Calculated properties

HSE06 + SOC gives holes in AgAlSnS4 (space group Imma) a (S²σ/τ)_max at T = 300 K of 40 ×10¹⁰ W/(m K² s), a (S²σ/τ)_max at T = 600 K of 64 ×10¹⁰ W/(m K² s) and a (S²σ/τ)_max at T = 900 K of 82 ×10¹⁰ W/(m K² s).
r²SCAN + SOC predicts that electrons in Cu3NbTe3Se (space group R3m) (remark: The undoped crystal's own electrons and holes change the coefficient by 10 μV/K or more up to 10¹⁸ per cm³ at 900 K, and the second set's often at heavier doping and lower temperature too. Those values hang on the gap, and on giving electrons and holes the same relaxation time. r2SCAN usually makes a gap too narrow. HSE06 gives these bands a gap of 1.40 eV) has a (S²σ/τ)_max at T = 300 K of 14 ×10¹⁰ W/(m K² s), a (S²σ/τ)_max at T = 600 K of 29 ×10¹⁰ W/(m K² s) and a (S²σ/τ)_max at T = 900 K of 38 ×10¹⁰ W/(m K² s).
HSE06 + SOC predicts that electron carriers in Sr3Al2MoO9 (space group P-3m1, no. 164) has a (S²σ/τ)_max at T = 300 K of 32 ×10¹⁰ W/(m K² s), a (S²σ/τ)_max at T = 600 K of 53 ×10¹⁰ W/(m K² s) and a (S²σ/τ)_max at T = 900 K of 60 ×10¹⁰ W/(m K² s).
r²SCAN + SOC predicts that electron carriers in Ca(SCN)2·2H2O (space group Pnma, no. 62) has a (S²σ/τ)_max at T = 300 K of 11 ×10¹⁰ W/(m K² s), a (S²σ/τ)_max at T = 600 K of 21 ×10¹⁰ W/(m K² s) and a (S²σ/τ)_max at T = 900 K of 26 ×10¹⁰ W/(m K² s).
HSE06 + SOC gives p-type carriers in zincblende gallium arsenide a (S²σ/τ)_max at T = 300 K of 7.6 ×10¹⁰ W/(m K² s), a (S²σ/τ)_max at T = 600 K of 28 ×10¹⁰ W/(m K² s) and a (S²σ/τ)_max at T = 900 K of 58 ×10¹⁰ W/(m K² s).
HSE06 + SOC predicts that electron carriers in Bi2GeTe4 (space group R-3m, no. 166) has a (S²σ/τ)_max at T = 300 K of 2.6 ×10¹⁰ W/(m K² s), a (S²σ/τ)_max at T = 600 K of 10 ×10¹⁰ W/(m K² s) and a (S²σ/τ)_max at T = 900 K of 30 ×10¹⁰ W/(m K² s).
HSE gives p-type carriers in Cs2KSmCl6 (space group Fm-3m, no. 225) a (S²σ/τ)_max at T = 300 K of 23 ×10¹⁰ W/(m K² s), a (S²σ/τ)_max at T = 600 K of 28 ×10¹⁰ W/(m K² s) and a (S²σ/τ)_max at T = 900 K of 29 ×10¹⁰ W/(m K² s).
r²SCAN + SOC gives electrons in ZnP (space group Pbca) (remark: The undoped crystal's own electrons and holes change the coefficient by 10 μV/K or more up to 10¹⁸ per cm³ at 900 K, and the second set's often at heavier doping and lower temperature too. Those values hang on the gap, and on giving electrons and holes the same relaxation time. r2SCAN usually makes a gap too narrow. HSE06 gives these bands a gap of 1.41 eV) a (S²σ/τ)_max at T = 300 K of 20 ×10¹⁰ W/(m K² s), a (S²σ/τ)_max at T = 600 K of 57 ×10¹⁰ W/(m K² s) and a (S²σ/τ)_max at T = 900 K of 99 ×10¹⁰ W/(m K² s).
HSE06 + SOC gives p-type carriers in Mg2B24C (space group P-4n2, no. 118) a (S²σ/τ)_max at T = 300 K of 24 ×10¹⁰ W/(m K² s), a (S²σ/τ)_max at T = 600 K of 50 ×10¹⁰ W/(m K² s) and a (S²σ/τ)_max at T = 900 K of 69 ×10¹⁰ W/(m K² s).
r²SCAN + SOC gives p-type carriers in langasite-type Ba3Zn3(TeO6)(PO4)2 a (S²σ/τ)_max at T = 300 K of 8.2 ×10¹⁰ W/(m K² s), a (S²σ/τ)_max at T = 600 K of 10 ×10¹⁰ W/(m K² s) and a (S²σ/τ)_max at T = 900 K of 11 ×10¹⁰ W/(m K² s).
r²SCAN + SOC gives electron carriers in MgAl2GeN4 (space group I-42m, no. 121) a maximum power factor per unit relaxation time (PF/τ) for Seebeck magnitudes ≥ 100 μV/K at 300 K of 6.0 ×10¹⁰ W/(m K² s).
HSE06 + SOC gives p-type carriers in Ba3P14 (space group P2_1/c, no. 14) a (S²σ/τ)_max at T = 300 K of 7.4 ×10¹⁰ W/(m K² s), a (S²σ/τ)_max at T = 600 K of 11 ×10¹⁰ W/(m K² s) and a (S²σ/τ)_max at T = 900 K of 13 ×10¹⁰ W/(m K² s).
HSE06 + SOC predicts that electron carriers in Al3BC (space group P6_3/mmc, no. 194) has a maximum power factor per unit relaxation time (PF/τ) for Seebeck magnitudes ≥ 100 μV/K at 600 K of 25 ×10¹⁰ W/(m K² s) and a maximum power factor per unit relaxation time (PF/τ) for Seebeck magnitudes ≥ 100 μV/K at 900 K of 56 ×10¹⁰ W/(m K² s).
HSE06 + SOC gives holes in SrSeO3 (space group P21/m) a (S²σ/τ)_max at T = 300 K of 15 ×10¹⁰ W/(m K² s), a (S²σ/τ)_max at T = 600 K of 28 ×10¹⁰ W/(m K² s) and a (S²σ/τ)_max at T = 900 K of 36 ×10¹⁰ W/(m K² s).
HSE06 + SOC predicts that electron carriers in 2H-strontium nickelate has a (S²σ/τ)_max at T = 300 K of 26 ×10¹⁰ W/(m K² s), a (S²σ/τ)_max at T = 600 K of 47 ×10¹⁰ W/(m K² s) and a (S²σ/τ)_max at T = 900 K of 53 ×10¹⁰ W/(m K² s).
r²SCAN + SOC predicts that p-type carriers in lead(II) oxide (PbO) (space group Pnma, no. 62) has a (S²σ/τ)_max at T = 300 K of 9.2 ×10¹⁰ W/(m K² s), a (S²σ/τ)_max at T = 600 K of 29 ×10¹⁰ W/(m K² s) and a (S²σ/τ)_max at T = 900 K of 48 ×10¹⁰ W/(m K² s).